Calculations on the reaction Cu(py)2* + Br* → Cu vacancy + CuBr(py)2(g) (py = pyridine) at a top Cu atom (originally bonded to 3 Br) on (110) CuBr (surface area of 1.78 nm² per cell) with RPBE//r2SCAN+rVV10 (remark: not checked against measurements; the whole slab distorted, so it may not be the real surface) yield an etch product desorption energy of -0.24 eV. Calculations on gaseous SiF(NMe2) (name: (dimethylamido)fluorosilicon) with binary-encounter-Bethe (BEB) theory on G0W0 levels//ωB97X-D3(BJ) (remark: not checked against measurements) yield an incident electron energy at maximum ionization cross section of 77 eV. With DFT-LDA, we obtain for polar orthorhombic (Pca21) Hf$_{0.5}$Zr$_{0.5}$O$_{2}$ with N on 3.12% of the anion sites and F on 3.12% of the anion sites (fully relaxed (zero stress), one Hf$_{16}$Zr$_{16}$O$_{60}$N$_{2}$F$_{2}$ SQS realization, single ferroelectric domain, Voigt axes 1 ∥ long lattice vector and 3 ∥ P counted from fluorite) (remark: not checked against measurements) a 33 component of the piezoelectric strain tensor d of -2.0 pm/V, a 31 component of the piezoelectric strain tensor d of -1.2 pm/V, a 32 component of the piezoelectric strain tensor d of -2.2 pm/V, a 15 component of the piezoelectric strain tensor d of -1.8 pm/V, a 24 component of the piezoelectric strain tensor d of 7.7 pm/V and a d33,f (clamped film, along c) of -3.19 pm/V. With CCSD(T)//ωB97X-D3(BJ), we obtain for the dissociative (e,2e) reaction of gas-phase GeCl$_{3}$(NSi$_{2}$H$_{6}$) leading to neutral GeCl$_{3}$ and structurally rearranged NSi$_{2}$H$_{6}$⁺ (remark: not checked against measurements) a thermodynamic threshold (T = 0 K) of 9.78 eV. Calculations on H interstitial in amorphous Sn-Zn-O (Sn:Zn = 1:1) (sample #1 (155 atoms), Fermi level at the CBM, relative to ½H$_{2}$) with HSE06 hybrid DFT (remark: a learned potential made the glass; the activation energy is too high, to judge by measurements on In-Ga-Zn oxides) yield an E$_{f}$ + E$_{m}$ (lowest formation energy, long-range migration barrier), q = +1 of 0.12 eV. Calculations on the reaction HCOOH* → CHOH* + O* on Ru(10-15) precovered with 2.2 tmm per nm² (1.35 nm² cell, tmm: trimethylenemethane) with RPBE//rev-vdW-DF2 (remark: not checked against measurements; the layer rearranges into a lower form than its reference; an adsorbed state may be short-lived; the layer has a lower arrangement that the search missed; the search may have missed a lower arrangement of the layer) yield a reaction energy for separately adsorbed reactants and products of -0.67 eV. With DD-r2SCAN, we obtain for Cl on O's site next to Cl on O's site in Cu2O (Pn-3m) (in its lowest form at each charge) (remark: not checked against measurements) a relaxation volume in charge state -1 with the Fermi level at the valence band maximum of -7.2 Å3 and a ΔV$_{rel}$ (q = -1, E$_{F}$ = E$_{C}$) of -10.5 Å3. With r2SCAN with a full core hole, we obtain for an O atom (neighbours Zn at 1.96 Å (which has 4 O), In at 2.09 Å (5 O), In at 2.13 Å (6 O), In at 2.40 Å (6 O)) in amorphous 2:1:3 indium-gallium-zinc oxide (no defects, quench #6, broadening = 1 eV, energy calibrated to expt. ZnO peak) (remark: not checked against measurements; a learned potential made the glass) an O K-edge absorption cross section at the 1st of 2 peaks of 0.77 Mb and an O K-edge XAS intensity at the top of peak 2 of 2 (as a cross section) of 0.97 Mb. With r2SCAN meta-GGA, we obtain for Au on Ga's site at the As core of the perfect 60° dislocation in GaAs (F$\bar{4}$3m, cubic) (Burgers vector 1/2⟨110⟩, line along ⟨110⟩, glide plane (111), core structure: glide set, with a 5/7 ring and a single period, one defect per 16.0 Å of line) an Au nearest-neighbour distance at the dislocation core (q = 0) of 2.45 Å, a q_Löwdin(Au) at the dislocation core, defect charge q = 0 of 0.46 e, a separation between the most favourable binding site and the centre of the dislocation core in charge state 0 of 2.9 Å and a percentage excess in Voronoi volume, in the pristine core, at its preferred site in charge state 0 of -1.8 %. With LAK ΔSCF on r2SCAN geometries, we obtain for an O atom (neighbours Zn at 1.97 Å (which has 4 O), Zn at 1.97 Å (5 O), In at 2.16 Å (5 O), In at 2.21 Å (5 O); 3.61 Å from the defect) at an O vacancy (charge +2; the missing O was bonded to 2 In and 2 Zn; nearest metals Zn at 2.1 Å, Zn at 2.3 Å, In at 2.4 Å, In at 2.4 Å and Zn at 2.8 Å) in amorphous indium-zinc oxide (1:2 In:Zn) (remark: not checked against measurements; a learned potential made the glass; includes a lasting rearrangement of the glass; without the cell's charged background, about 0.2 eV higher per unit of positive charge) an O 1s core-level binding energy shift relative to the O average in the defect-free film of -0.09 eV. Calculations on Ho-doped, O-deficient tetragonal ZrO$_{2}$ (P42/nmc) with Ho on 6.25% of cation sites and compensating vacancies on 1.56% of O sites (relaxed lattice parameters and positions (zero stress), one Zr$_{30}$Ho$_{2}$O$_{63}$ SQS, no configurational averaging) with r2SCAN meta-GGA (remark: not checked against measurements) yield a short lattice constant of the pseudocubic cell of 5.109 Å, an intermediate edge length of the pseudocubic cell of 5.114 Å and a longest pseudocubic lattice parameter of 5.207 Å. Calculations on gaseous Si(nPr)Cl2 (name: dichloro(propyl)silicon) with G0W0@ωB97X-D3(BJ)//ωB97X-D3(BJ) (remark: not checked against measurements) yield an E$_{B}$ of occupied level 13 (numbered from the HOMO, degenerate levels grouped) of 14.5 eV, an E$_{B}$ of occupied level 14 (numbered from the HOMO, degenerate levels grouped) of 15.0 eV, an E$_{B}$ of occupied level 15 (numbered from the HOMO, degenerate levels grouped) of 16.4 eV, an E$_{B}$ of occupied level 16 (numbered from the HOMO, degenerate levels grouped) of 16.7 eV, an E$_{B}$ of occupied level 17 (numbered from the HOMO, degenerate levels grouped) of 17.2 eV and an E$_{B}$ of occupied level 18 (numbered from the HOMO, degenerate levels grouped) of 20.0 eV. With PBE0-D3(BJ)//ωB97X-D3(BJ), we obtain for the reactant complex of the gas-phase protolysis WHCp2Cl + HCl → WCp2Cl2 + H2 (2S+1 = 1) (remark: not checked against measurements) an enthalpy minus the summed enthalpies of the isolated reactants, all at 298 K of -37.3 kJ/mol. With HSE06 ΔSCF, we obtain for an Al atom (bonded to 4 O at 1.72 to 1.84 Å; bonded to the added O; 1.0 Å into the amorphous Al2O3 from the interface) at an As dangling bond (backed by one Al, one Ga and one In) with O in place of the As (charge 0; 0.7 Å into the In0.5Ga0.5As from the interface) in a stack of Al2O3 on As-terminated In0.5Ga0.5As(001) (remark: atoms' shifts narrowly missed their lab check; one small model of the interface; the alloy is an ordered stand-in; the frozen core made Al's shifts 12% off in test molecules) an Al 2p binding energy shift relative to the average inside the defect-free amorphous Al$_{2}$O$_{3}$ of -1.03 eV. With r2SCAN+rVV10, we obtain for a single Zn adatom on bare AlN(10-10) a shortest adatom–N bond length at the saddle point of the hop with the lowest activation energy of 2.66 Å, a z$_{TS}$ − z$_{top}$(clean) for the lowest-barrier hop of 1.72 Å, a q$_{Bader}$(TS), lowest-barrier hop of 0.00 e and an absolute value of the Hirshfeld-projected spin moment on the adatom, easiest-hop TS of 0.00 Bohr magnetons. With HSE06 hybrid DFT, we obtain for Sc on Al's site in α-Al2O3 (R-3c) (charge -1, spin 1/2, about C1 symmetry, nucleus: Al with 6 O at 1.84 to 2.00 Å, 2.84 Å from the atom with the most spin, mean of 2 alike) (remark: the isotropic part lacks core polarization) a ²⁷Al isotropic hyperfine coupling constant of 8.09 MHz and a b(²⁷Al) = (A$_{∥}$ − A$_{iso}$)/2 of 0.60 MHz. With HSE06 hybrid DFT, we obtain for the Si-S pair ($\mathrm{Si_{Ge}}$–$\mathrm{S_{Ge}}$) in diamond-cubic Ge (at the measured lattice, charge +1, spin 1/2, about Cs symmetry, nucleus: Ge with 4 Ge at 2.44 to 2.45 Å, 3.92 Å from the atom with the most spin, mean of 2 alike) an integrated spin magnetization in the atom's Voronoi volume of 0.031 electrons, a spin-up minus spin-down s occupation in the atom's PAW sphere of 0.005 electrons, an atomic p spin population ρ$_{p}$ (PAW sphere) of 0.011 electrons and an atomic d spin population ρ$_{d}$ (PAW sphere) of 0.002 electrons. With ωB97X-D3(BJ), we obtain for the gas-phase reaction Ru(cyclo[CHCHCHCHN])(EtCp) + Si(O)(OSiH3)3 → Ru(cyclo[C(CHCH3)CHCHCHCH])(cyclo[CHCHCHCHN]) + Si(OH)(OSiH3)3 (second reactant: a molecular model of a non-bridging oxygen, which is an Si-O radical; surface modeled: silica) a molar reaction entropy Δ$_{r}$S at T = 298 K and p = 1 bar of 5.3 J/(mol K) and a ΣZPE(products) − ΣZPE(reactants) of -7.1 kJ/mol. Calculations on the gas-phase protolysis Sc(N(CH3)2)3 + HBr → Sc(N(CH3)2)2Br + HN(CH3)2 with collision theory for hard spheres 5 Å across (remark: not checked against measurements; no saddle was found, and the real rate may be far lower; the pair may be trapped as a complex) yield a log10 of an upper limit on the rate constant (cm³ molecule⁻¹ s⁻¹) at 100 °C in the high-pressure limit of -9.5, a log10 of an upper limit on the rate constant (cm³ molecule⁻¹ s⁻¹) at 200 °C in the high-pressure limit of -9.5, a log10 of an upper limit on the rate constant (cm³ molecule⁻¹ s⁻¹) at 300 °C in the high-pressure limit of -9.4 and a log10 of an upper limit on the rate constant (cm³ molecule⁻¹ s⁻¹) at 400 °C in the high-pressure limit of -9.4. With DD-PBE0 on HSE06 geometries, we obtain for the Y-Y pair ($\mathrm{Y_{La}}$–$\mathrm{Y_{La}}$) in hexagonal La$_{2}$O$_{3}$ (P$\bar{3}$m1, trigonal) (charge +1, spin 1/2, about Cs symmetry, nucleus: La with 7 O at 2.36 to 2.69 Å, 2.64 Å from the atom with the most spin) (remark: the isotropic part lacks core polarization) an isotropic part of the ¹³⁹La hyperfine tensor of -14.4 MHz and a lanthanum-139 axial hyperfine parameter b (with A∥ = a + 2b) of -1.10 MHz. With LC-ωPBE-D3(BJ)/SMD//B3LYP-D4, we obtain for HF-induced splitting of Hf(OH)$_{3}$-OHf(OH)$_{3}$ (HfO$_{2}$ model cluster) at its Hf–O bond with H$_{3}$O⁺ as co-reactant under aqueous conditions (with 3 extra waters treated explicitly, 1 mol L⁻¹ preassembled etchant, metal first coordinates the incoming group) (remark: this method missed its lab check; includes the metal's uptake of water; the metal may hold too few waters; forms with a further bridge, which can be much lower, were left out) a Gibbs free energy of TS2 (Hf–O bond cleavage) relative to the separated reactants at 25 °C of -144.7 kJ/mol. With RPBE on r2SCAN geometries, we obtain for Cr substituting for Pt at the unstable stacking fault for 1/6[11$\bar{2}$] slip on (111) in Pt (Fm$\bar{3}$m, cubic) (remark: not checked against measurements) an E$_{seg}$ at the site nearest the fault plane, negative for binding of 0.053 eV and an E$_{seg}$ at the most stable site near the fault, negative for binding of -0.027 eV. Calculations on the etch reaction SnF4(s) + 4 CF3COOH(g) → Sn(CF3COO)4(g) + 4 HF(g) of crystalline SnF$_{4}$ (I4/mmm) with ωB97M-V//r2SCAN+rVV10 (remark: only r2SCAN+rVV10 has a lab check's verdict) yield an overall ΔE per removed atom of 1.77 eV. Calculations on the gas-phase abstraction by OH from Ni(dmap)2, giving Ni(CH$_{3}$N(CH$_{2}$)CH$_{2}$CH(CH$_{3}$)O)(dmap) and H$_{2}$O (dmap: 1-dimethylamino-2-propoxide) with ωB97X-D3(BJ) (ωB97X-V for some structures) yield an entropy change from separated reactants to the transition state on the doublet potential energy surface at 298 K and 1 bar of -138.0 J/(mol K) and a ΔZPVE from the separated reactants to the doublet TS of -1.7 kJ/mol.